First-principles data

According to rev-vdW-DF2, P in place of one Ti atom in the top plane of the Si/Ti-terminated C54-TiSi2(131) surface (lattice constants ordered a < b < c) (remark: metastable, as the impurity lies lower away from the site) has a height h of P above the top atoms of the bare surface of -0.27 angstrom, a P offset from the lattice site of 0.64 angstrom, a nearest-neighbor P–Si distance of 2.26 angstrom, a nearest-neighbor P–Ti distance of 2.69 angstrom, a P Bader charge of -0.99 e and a maximum relaxation distance of any host atom of 0.41 angstrom.